Q: What does HSE06-D3(BJ)//r2SCAN+rVV10 give for the reaction N-H* + ScCp3 → N-Sc(C5H5)2* + CpH (first ligand exchange) on NH2/NH-terminated β-Si3N4(0001) (6.0 and 6.0 nm⁻², respectively) (periodic cell with a 1.50 nm² cross section)?
A: The computed gap of the thin slab with its surface states (before the step) is 4.14 eV, the highest occupied level of the slab (before the step, relative to vacuum) is -4.87 eV, the lowest unoccupied level of the slab (before the step, relative to vacuum) is -0.73 eV, the computed gap of the thin slab with its surface states (after the step, with any gaseous product gone) is 3.35 eV, the highest occupied level of the slab (after the step, with any gaseous product gone, relative to vacuum) is -4.88 eV and the lowest unoccupied level of the slab (after the step, with any gaseous product gone, relative to vacuum) is -1.53 eV.

Q: What does rev-vdW-DF2 give for Rh(Me-amd)(CO)2 adsorbed on Rh(111) precovered with 7.6 CO per nm² (1.57 nm² cell, Me-amd: N,N'-dimethylacetamidinate) (remark: this method missed its lab check on clean surfaces; a ligand is bound by another atom than usual)?
A: The change in adsorption energy from the clean surface (positive if weaker) is 0.93 eV.